Computed values

MgAgGa (space group P-62m) was studied in r²SCAN, where its unscreened Drude plasma frequency ħω_p equals 5.73 eV, its unscreened plasma energy (minimum over polarisation directions) equals 5.31 eV, its lowest plasmon energy equals 11.12 eV, its localized surface plasmon resonance quality factor −ε_1/ε_2 at 633 nm equals 0.27, its solar absorptance at zero transmittance equals 26 % and its VLT (10 nm film) equals 13 %.